Simulation summary

r2SCAN meta-GGA gives tetragonal SrAu$_2$ [I4$_1$/amd, #141] a formation energy of -0.76 eV atom⁻¹.
r2SCAN+rVV10 gives rhombohedral FrRbI$_2$ [R$\bar{3}$m, #166] a formation energy of -1.70 eV atom⁻¹.
r2SCAN+rVV10 predicts that Au2PuBr6 [C2/c] has a formation energy of -0.86 eV atom⁻¹.
r2SCAN meta-GGA predicts that hexagonal VMoN$_2$ [P6$_3$/mmc, #194] has a formation energy of -0.91 eV atom⁻¹.
r2SCAN meta-GGA gives cubic CaYZnGa [F$\bar{4}$3m, #216] a formation energy of -0.47 eV atom⁻¹.
r2SCAN meta-GGA predicts that tetragonal Y$_2$Pd$_4$AuGe$_3$ [P$\bar{4}$m2, #115] has a formation energy of -0.74 eV atom⁻¹.
r2SCAN meta-GGA predicts that Cu2Au4Zn3 [C2/m] has a formation energy of -0.15 eV atom⁻¹.
r2SCAN meta-GGA predicts that Sr2Rh5As4 [Fmmm] has a formation energy of -0.76 eV atom⁻¹.
r2SCAN meta-GGA gives trigonal Y$_2$Ni$_{12}$P$_7$ [P$\bar{3}$, #147] a formation energy of -0.80 eV atom⁻¹.
r2SCAN+rVV10 gives monoclinic KTlCdSe$_2$ [C2/m, #12] a formation energy of -0.85 eV atom⁻¹.
r2SCAN meta-GGA predicts that trigonal AlAmTeO$_6$ [P$\bar{3}$1c, #163] has a formation energy of -2.40 eV atom⁻¹.
r2SCAN+rVV10 predicts that orthorhombic TaI$_2$Br$_3$ [Pmmn, #59] has a formation energy of -0.78 eV atom⁻¹.
r2SCAN+U gives Na2Co(CO3)2 [P-1] a formation energy of -1.75 eV atom⁻¹.
r2SCAN meta-GGA predicts that Ta3VC2As2 [P3m1] has a formation energy of -0.65 eV atom⁻¹.
r2SCAN+rVV10 gives CsIn4Br5 [I4/mmm] a formation energy of -0.92 eV atom⁻¹.
r2SCAN+U gives cubic Rb$_2$LiFeCl$_6$ [Fm$\bar{3}$m, #225] a formation energy of -1.78 eV atom⁻¹.
r2SCAN+U gives orthorhombic Pu$_3$HfO$_7$ [Cmcm, #63] a formation energy of -3.67 eV atom⁻¹.
r2SCAN meta-GGA predicts that tetragonal TiMo$_8$ [I4/mmm, #139] has a formation energy of -0.08 eV atom⁻¹.
r2SCAN meta-GGA gives tetragonal RbGeF$_5$ [P4/mmm, #123] a formation energy of -2.85 eV atom⁻¹.
r2SCAN meta-GGA predicts that Ba2MgAu7 [P-4m2] has a formation energy of -0.57 eV atom⁻¹.
r2SCAN meta-GGA gives Rb2NbF7 [C2/c] a formation energy of -3.35 eV atom⁻¹.
r2SCAN+rVV10 gives monoclinic Rb3CeBi2Te6 [C2/m] a formation energy of -1.03 eV atom⁻¹.
r2SCAN meta-GGA predicts that monoclinic Na$_2$PmYS$_4$ [P2/m, #10] has a formation energy of -2.12 eV atom⁻¹.
r2SCAN meta-GGA gives tetragonal Ni$_2$VGa [P4/mmm, #123] a formation energy of -0.26 eV atom⁻¹.